Simulation summary

Task: estimate the r2SCAN with half a core hole result for an O atom (neighbours Zn at 1.91 Å (which has 3 O), Zn at 1.98 Å (4 O), Zn at 2.05 Å (4 O), In at 2.27 Å (5 O); 1.65 Å from the defect) at an O vacancy (charge +2; the missing O was bonded to 4 Zn; nearest metals Zn at 1.9 Å, Zn at 2.2 Å, Zn at 2.5 Å, Zn at 2.5 Å and Zn at 3.3 Å) in non-crystalline In-Zn oxide of metal composition In:Zn = 1:5 (1 eV broadening, energies calibrated against the measured ZnO peak) (remark: such values missed their lab check; a learned potential made the glass).
Answer: onset of the O K-edge absorption (where the cross-section reaches 0.25 Mb) 531.76 eV, centroid of the O K-edge absorption (over 528 to 548 eV) 538.72 eV, peak energy of the O K-edge absorption (1st of 4 peaks) 533.9 eV, peak energy of the O K-edge absorption (2nd of 4 peaks) 538.4 eV, peak energy of the O K-edge absorption (3rd of 4 peaks) 543.4 eV and peak energy of the O K-edge absorption (4th of 4 peaks) 546.2 eV

Task: estimate the r2SCAN with a full core hole result for an O atom (of a hydroxyl; neighbours In at 2.13 Å (which has 5 O), Zn at 2.16 Å (4 O), In at 2.22 Å (5 O); H at 0.976 Å; 0.98 Å from the defect) at interstitial H (charge +1; as a hydroxyl; nearest metals In at 2.6 Å, In at 2.7 Å, Zn at 2.9 Å, In at 3.2 Å and In at 3.3 Å) in amorphous In-Ga-Zn oxide (In:Ga:Zn = 4:2:3) (1 eV broadening, energy scale calibrated to ZnO's measured peak) (remark: such values missed their lab check; a learned potential made the glass).
Answer: onset of the O K-edge absorption (where the cross-section reaches 0.25 Mb) 533.38 eV, centroid of the O K-edge absorption (over 528 to 548 eV) 539.47 eV, peak energy of the O K-edge absorption (1st of 3 peaks) 535.7 eV, peak energy of the O K-edge absorption (2nd of 3 peaks) 538.4 eV and peak energy of the O K-edge absorption (3rd of 3 peaks) 544.2 eV

Task: estimate the LAK with a full core hole on r2SCAN geometries result for the O atom (of those within 4 Å) whose 1s level changes most at an O vacancy (charge +2) in amorphous 1:2:1 indium-gallium-zinc oxide (remark: such values missed their lab check; a learned potential made the glass; some sites aren't minima in HSE06; some sites include a lasting rearrangement of the glass).
Answer: onset of the O K-edge absorption (where the cross-section reaches 0.25 Mb, with 1 eV broadening, calibrated to ZnO's measured peak, mean over 34 sites) 531.97 eV, onset of the O K-edge absorption (where the cross-section reaches 0.25 Mb, with 1 eV broadening, calibrated to ZnO's measured peak, lowest of 34 sites) 530.28 eV, onset of the O K-edge absorption (where the cross-section reaches 0.25 Mb, with 1 eV broadening, calibrated to ZnO's measured peak, highest of 34 sites) 533.16 eV, scatter (1σ) of the onset of the O K-edge absorption (over 34 sites) 0.53 eV, onset of the O K-edge absorption (where the cross-section reaches 0.25 Mb, with 1 eV broadening, calibrated to ZnO's measured peak, mean over the 6 sites where it's bonded to 2 Ga and 1 Zn) 532.32 eV and onset of the O K-edge absorption (where the cross-section reaches 0.25 Mb, with 1 eV broadening, calibrated to ZnO's measured peak, mean over the 3 sites where it's bonded to 2 Ga and 2 Zn) 532.35 eV

Task: estimate the r2SCAN with half a core hole result for an O atom (neighbours Ga at 1.81 Å (which has 4 O), Zn at 1.90 Å (4 O), Zn at 1.92 Å (4 O)) in non-crystalline Ga-Zn oxide of metal composition Ga:Zn = 1:5 (no defects, quench #6, broadening = 1 eV, energy calibrated to expt. ZnO peak) (remark: such values missed their lab check; a learned potential made the glass).
Answer: onset of the O K-edge absorption (where the cross-section reaches 0.25 Mb) 532.48 eV, centroid of the O K-edge absorption (over 528 to 548 eV) 539.12 eV, peak energy of the O K-edge absorption (1st of 2 peaks) 537.5 eV and peak energy of the O K-edge absorption (2nd of 2 peaks) 544.8 eV